* amorphous SiO₂ surface model (OH coverage = 4.1 nm⁻²), band of the C-C stretch of CH3 bonded to C (mixed with the N-C stretch of CH2 bonded to C and N; rock of CH3 bonded to C; the lower in wavenumber of 2 such; one mode per cell) at the reacting site before the step O-H* + O-Hf(NEtMe)3* → (O)2Hf(NEtMe)2* + HNEtMe (earlier: Hf(NEtMe)4 binds at O-H and loses NEtMe as HNEtMe), computational cell 1.5 nm² in area: GGA-PBEsol (remark: not checked against measurements; one small patch, and a learned potential made the glass) infrared intensity I⊥ (per cell, field perpendicular to the surface plane) 20 km/mol